Calculated properties

[ωB97M-V/C-PCM//B3LYP-D4] Ge-H oxidation step for SiGe in aqueous PAA (peracetic acid) modeled with the GeH(SiH3)(OH)-H cluster, microsolvated by 3 additional waters, 1 mol/L etchant, concerted oxidation (remark: this method missed its lab check; B3LYP-D4 and ωB97M-V disagree, so the saddle may be misplaced; probably too high, as this functional overestimates saddles with a long O-O bond; ωB97M-V's barriers for Ge and SiGe are far above those from measured etch rates): Gibbs free energy barrier at 25 °C (largest rise from the reactants or any preceding minimum) = 128.3 kJ mol⁻¹, log10 of the per-bond transition state theory rate in s⁻¹ at 25 °C in 1 M etchant = -9.7